DFT results

The band of the Si-O stretch of OH bonded to Si (2 modes per cell) at the reacting site after the step O-HfBr3* + NH3 → O-HfBr2(NH2)* + HBr (earlier: HfBr4 binds at O-H and loses Br as HBr) on OH-terminated α-cristobalite SiO2(101) with 4.9 single Si-OH groups per nm² (1.6 nm² cell) was studied in r²SCAN+rVV10 (remark: such values missed their lab check in r2SCAN+rVV10; the product may have lower forms), where its harmonic wavenumber of the band's lowest mode equals 970 cm-1 and its harmonic wavenumber of the band's highest mode equals 978 cm-1.